{"compound": "NaAlSi2O6 jadeite", "system": "holes", "method": "r2SCAN + spin-orbit coupling", "remark": "The holes are so heavy that they may hop rather than move in bands, which the calculation assumes", "thermopower S with 1e+18 carriers/cm³ at room temperature [μV/K]": 727, "thermopower S with 1e+19 carriers/cm³ at room temperature [μV/K]": 529, "thermopower S with 1e+20 carriers/cm³ at room temperature [μV/K]": 336, "thermopower S with 1e+21 carriers/cm³ at room temperature [μV/K]": 172}